Compound & System & Theory & Remark & Result \\
\hline
pristine surface of amorphous InGaZnO$_4$ & Al atom (in C2H6Al; bonded to 2 C, and to 2 O of the surface) of reacted AlMe3 (split into C2H6Al (on O and Zn) and CH3 (on In)), adsorbed at a surface density of 0.86 × 10¹⁴ per cm² & r2SCAN on r2SCAN+rVV10 geometries & one small patch, and a learned potential made the glass; other products may be lower & ground-state q$_{Bader}$(Al) 2.38 e; Al Bader charge (core-hole state, incl. hole charge) 2.58 e; increase in the adsorbate's Bader electron population with the core hole (an overestimate of the charge transfer) 0.29 \\
amorphous SiO2 with 4.1 OH per nm² & reaction [C2H3O2]* + Hf(MeCp)2Me(OMe) → Me* + [C2H3O2]Hf(MeCp)2(OMe) (Hf(MeCp)2Me(OMe) = methoxo(methyl)bis(methylcyclopentadienyl)hafnium) at a full inhibitor layer of acetic acid (bound by AcOH + OH* → C2H3O2* + H2O; 3.4 per nm²), 1.45 nm² cell, gas at 10 Pa & transition-state theory on HSE06-D3(BJ)//r2SCAN+rVV10 & not checked against measurements; an unconfirmed saddle; one patch of a glass that a learned potential made; the slab has a lower form; with estimated vibrations & log k (base 10, k in s⁻¹) for the surface reaction from the adsorbed state at 250 °C -7.7 \\